First-principles data

Within PET-OMat-S (machine-learned potential), Sc2YN3 (P-3m1) is found to have an elastic constant C44 of 131.9 GPa.
V_O× (3-fold site) in TiZr2HfO8 (P-42m) (24-atom supercell, elemental reference states) was studied in SevenNet-0 (machine-learned potential), where its formation energy equals 5.87 eV.
Within r²SCAN, a (11-20) slab of ZnMnS2 (P3m1) (film thickness 7.7 Å) (remark: not the ground state) is found to have a largest spin moment on one atom of 4.423 μB.
Zn6Sr3Sb2As4 (C2/m) was studied in PW91, where its energy of mixing from SrZn2Sb2 and SrZn2As2 in the P-3m1 structure equals 10.79 meV/atom.
Within PBE, the (010) surface of Cs2Rb (Fmmm) (15.1 Å film) (remark: doubtful: it includes the strain energy of another functional's geometry) is found to have a surface energy of 0.07 J/m².
A (11-20) slab of WTaN2 (P3m1) (film thickness 4.5 Å) was studied in PBEsol, where its mean distance to the nearest neighbour equals 1.994 Å, its distance between the film's outermost nuclei equals 3.325 Å and its shortest distance between two atoms equals 1.936 Å.
Within r2SCAN+D3(BJ), a (110) slab of chalcopyrite GaCuSe2 (film thickness 7.9 Å) is found to have an electron affinity of 3.91 eV. Measurements on GaCuSe2 (I-42d) find an electron affinity of 4 eV.
TaVC2 (R-3m) was studied in r²SCAN (remark: doubtful: it includes the strain energy of another functional's geometry), where its formation energy equals -0.64 eV per atom.
Ga2InP2As (Cm) was studied in r²SCAN, where its formation energy equals -0.44 eV per atom.
N_O (site 2 of 2) in Ti2SrBaO6 (I4mm) (N doping level: 16.7%) was studied in PBEsol, where its calculated widest gap near the Fermi level equals 0.508 eV and its calculated gap between filled and empty levels equals 0.000 eV. In the lab, Ba0.5Sr0.5TiO3 (alloy, Pm-3m) shows an optical gap of 3.96 eV (film).
Sr2HfTiO6 (Fm-3m) was studied in PW91, where its formation energy equals -3.27 eV per atom.
Within LDA, a (110) thin film of AlRu (approximately 12 Å thick, with Ti on the outermost Al sites) is found to have a work function of 4.97 eV.
A (110) slab of FeHfSe (F-43m) (film thickness 8.1 Å) was studied in PBEsol (remark: doubtful), where its density of states at the Fermi level equals 0.412 states/eV per atom.
Within vdW-DF2, V_La× in AgLaSb2 (P4/nmm) (32 atoms per supercell) is found to have a density of states within about 0.4 eV of the Fermi level of 0.470 states/eV per atom.
ZrHfSi2 (P21/c) was studied in PBEsol, where its formation energy equals -0.96 eV per atom.
Co_Ni in NiTeSe (P3m1) (1 out of 9) was studied in rev-vdW-DF2, where its density of states within about 0.4 eV of the Fermi level equals 0.496 states/eV per atom.